First-principles data

compound	case	functional	remark	result
amorphous WO3 with 4.1 OH per nm² (a model of tungsten's native oxide)	reaction [C2H5O]* + MoCl5 → Cl* + [C2H5O]MoCl4 at a full inhibitor layer of ethanol (bound by EtOH + OH* → C2H5O* + H2O; 3.4 per nm²), less one molecule per cell,, 1.46 nm² cell	r2SCAN+rVV10	an unconfirmed saddle; one patch of a glass that a learned potential made	Bader partial charge on the reacting W atom in the transition-state structure 3.11 e; Bader partial charge on the reacting O atom in the transition-state structure -1.12 e; Bader partial charge on the reacting Mo atom in the transition-state structure 2.13 e; Bader partial charge on the reacting Cl atom in the transition-state structure -0.51 e
bare Mo(110)	reaction Si(OH)(OtBu)3 → Si(OH)(OtBu)2* + OtBu* (Si(OH)(OtBu)3 = tris(tert-butoxy)(hydroxy)silane) at a full inhibitor layer of butanethiol (bound by BuSH → C4H9S* + ½ H2; 5.9 per nm²), less one molecule per cell,, 1.54 nm² cell	rev-vdW-DF2//r2SCAN+rVV10	not checked against measurements; a structure isn't fully relaxed; a surface atom is drawn up, over an unknown barrier; from a constrained structure, not a true saddle; the inhibitors move aside, over an unknown barrier	transition-state energy relative to the separated reactants 7.99 eV; transition-state energy relative to the adsorbed state 8.68 eV; change in transition-state energy due to the inhibitor (inhibited − uninhibited, most favorable site on each) 9.39 eV
hydroxylated ZrO2(-111) in the monoclinic phase, with 4.5 bridging OH/nm²	reaction C2H5O* + H2 → EtOH + H* at a full inhibitor layer of ethanol (bound by EtOH + OH* → C2H5O* + H2O; 4.5 per nm²), 1.33 nm² cell	HSE06-D3(BJ)//r2SCAN+rVV10	r2SCAN+rVV10 missed its lab check on layers' densities and losses	transition-state energy relative to the adsorbed state 1.32 eV; transition-state energy relative to the separated reactants 1.18 eV; reaction energy from the separated reactants to the adsorbed products 0.77 eV; reaction energy to the fully separated products, referenced to the separated reactants 1.90 eV; product desorption energy 1.13 eV
bare W(110)	reaction Mo(PhEt)2 → C16H19Mo* + H* (by C-H scission; Mo(PhEt)2 = bis(ethylbenzene)molybdenum) at a full inhibitor layer of butanethiol (bound by BuSH → C4H9S* + ½ H2; 6.1 per nm²), less one molecule per cell,, 1.48 nm² cell, gas at 10 Pa	transition-state theory on r2SCAN+rVV10	not checked against measurements; a structure isn't fully relaxed; an unconfirmed saddle; assumes that the H is carried off; the reference layer relaxed to a lower form; with estimated vibrations	log10 of the net rate per site in s⁻¹ at 150 °C, ignoring competing reactions -11.7; log10 of the net rate per site in s⁻¹ at 250 °C, ignoring competing reactions -10.1; log10 of the net rate per site in s⁻¹ at 350 °C, ignoring competing reactions -8.9
Ge(100)-2×1:H, with a single H on every dimer atom	reaction Ge-H* + MoCl5 → Ge-MoCl4* + HCl, 1.28 nm² cell, gas at 10 Pa	transition-state theory on HSE06-D3(BJ)//r2SCAN+rVV10	r2SCAN+rVV10 missed its lab check on sticking probabilities; an electron probably moves on adsorption; its electronic state is in doubt	Arrhenius activation energy for reaction from the adsorbed state (250 °C) 0.41 eV; lg(k/s⁻¹) for the reaction starting from the adsorbed state, 250 °C 9.4
amorphous HfO2 film surface with an areal OH density of 6.7/nm²	reaction [C6H6N]* + Hf(OiPr)4 → OiPr* + [C6H6N]Hf(OiPr)3 (Hf(OiPr)4 = tetraisopropoxohafnium) at a full inhibitor layer of aniline (bound by aniline + OH* → C6H6N* + H2O; 4.2 per nm²), 1.19 nm² cell	optB88-vdW//r2SCAN+rVV10	not checked against measurements; from a constrained structure, not a true saddle; one patch of a glass that a learned potential made	transition-state energy relative to the separated reactants 0.33 eV
amorphous SiO2 film surface with an areal OH density of 4.1/nm²	bis(N,N'-diisopropylacetamidinato)cobalt adsorbed on a full inhibitor layer of (dimethylamino)trimethylsilane (bound by SiMe3(NMe2) + H* → SiC3H9* + C2H7N; 2.8 per nm²), less one molecule per cell,, 1.45 nm² cell, gas at 10 Pa	transition-state theory on optB88-vdW//r2SCAN+rVV10	not checked against measurements; one patch of a glass that a learned potential made; the slab has a lower form; with estimated vibrations	log10(θ) at adsorption-desorption equilibrium for the intact molecule, 250 °C, reactions ignored -5.3
clean (0001) surface of ruthenium	reaction [C4H9S]* + Ru(acac)2(CO)2 → [C4H9S]Ru(acac)2(CO)* + CO (Ru(acac)2(CO)2 = bis(acetylacetonato)dicarbonylruthenium) at a full inhibitor layer of butanethiol (bound by BuSH → C4H9S* + ½ H2; 5.7 per nm²), 1.57 nm² cell, gas at 10 Pa	transition-state theory on optB88-vdW//r2SCAN+rVV10	not checked against measurements; from a constrained structure, not a true saddle; the final products' energy is unknown; with estimated vibrations	log10 of the net rate per site in s⁻¹ at 150 °C, ignoring competing reactions -88.1; log10 of the net rate per site in s⁻¹ at 250 °C, ignoring competing reactions -72.0; log10 of the net rate per site in s⁻¹ at 350 °C, ignoring competing reactions -61.0
Cu(100), with half a layer of Cl in fourfold hollows (c(2×2))	reaction MoO2Cl2 → MoOCl2* + O*, 1.01 nm² cell	RPBE//r2SCAN+rVV10	r2SCAN+rVV10 missed its lab check on barriers	transition-state energy relative to the adsorbed state 2.78 eV; transition-state energy relative to the separated reactants 3.08 eV
Si0.5Ge0.5(100)-(2×1) with the dangling bond of each dimer atom saturated by one Cl	PH3 adsorbed, 1.22 nm² cell	optB88-vdW//r2SCAN+rVV10	not checked against measurements; one random arrangement of the alloy	molecular ΔE_ads (negative for binding) -0.20 eV
bare Cu(111) versus hydroxylated rutile SnO2(110), with 4.7 terminal OH and 4.7 bridging OH per nm²	initial uptake of (cyclopentadienyl)tris(dimethylamido)hafnium with no inhibitor, precursor at 10 Pa	transition-state theory on rev-vdW-DF2//r2SCAN+rVV10 (no better than guessing on published processes)	this method missed its lab check on sticking probabilities; first steps on ideal surfaces, not a film's selectivity; this approach missed its lab check on selectivity; uptake on Cu(111) may be too high; uptake on SnO2 may be too high	log10 of the uptake rate ratio of Cu(111) to SnO2 at 150 °C -1.6; log10 of the uptake rate ratio of Cu(111) to SnO2 at 250 °C -2.5; log10 of the uptake rate ratio of Cu(111) to SnO2 at 350 °C -3.0
amorphous InGaZnO4 film surface with an areal OH density of 6.9/nm²	tetrakis(ethylmethylamido)hafnium adsorbed, 2.33 nm² cell, gas at 10 Pa	transition-state theory on optB88-vdW//r2SCAN+rVV10	not checked against measurements; includes a rearrangement of the surface; one patch of a glass that a learned potential made; the adsorbed molecule has a nearly broken bond; the slab has a lower form	log10(θ) at adsorption-desorption equilibrium for the intact molecule, 250 °C, reactions ignored 0.0
4H-SiC(0001) slab with every top-layer silicon atom terminated by one hydrogen atom	tricarbonyl(2,3-dimethylbutadiene)ruthenium adsorbed, 0.98 nm² cell, gas at 10 Pa	transition-state theory on optB88-vdW//r2SCAN+rVV10	not checked against measurements; on the hexagonally stacked one of this polytype's two terraces	log10(θ) at adsorption-desorption equilibrium for the intact molecule, 250 °C, reactions ignored -8.6
amorphous Ta2O5 with 4.7 OH per nm²	reaction Mo(MeCp)(CO)2(NO) → Mo(CO)2(NO)* + MeCp* (Mo(MeCp)(CO)2(NO) = dicarbonyl(methylcyclopentadienyl)(nitrosyl)molybdenum), 1.27 nm² cell	rev-vdW-DF2//r2SCAN+rVV10	r2SCAN+rVV10 missed its lab check on barriers; one patch of a glass that a learned potential made; the saddle may be that of another motion; the slab has a lower form	transition-state energy relative to the adsorbed state 1.94 eV; transition-state energy relative to the separated reactants 0.84 eV
clean (111) surface of iridium	reaction [C4H9S]* + HfCl4 → Cl* + [C4H9S]HfCl3 at a full inhibitor layer of butanethiol (bound by BuSH → C4H9S* + ½ H2; 5.7 per nm²), 1.59 nm² cell	r2SCAN+rVV10	-	length of the reacting Hf–S bond in the transition-state structure 2.54 Å; length of the reacting Hf–Cl bond in the transition-state structure 3.30 Å; length of the reacting Cl–Ir bond in the transition-state structure 3.19 Å
clean TiN(100)	reaction [C4H7O2]* + MoO2Cl2 → Cl* + [C4H7O2]MoO2Cl* at a full inhibitor layer of butanoic acid (bound by nPrCOOH → C4H7O2* + ½ H2; 5.6 per nm²), less one molecule per cell,, 1.78 nm² cell	rev-vdW-DF2//r2SCAN+rVV10	not checked against measurements; in the adsorbed product the ligand only bridges to the surface	reaction energy from the separated reactants to the adsorbed products -1.49 eV